Calculations on Co<sub>3</sub>Ni<sub>4</sub>Rh in C2/m, No. 12 with r2SCAN meta-GGA yield a Co–Ni nearest-neighbor distance of 2.46 Å, a shortest Ni–Ni bond length of 2.48 Å and a Co–Rh nearest-neighbor distance of 2.50 Å.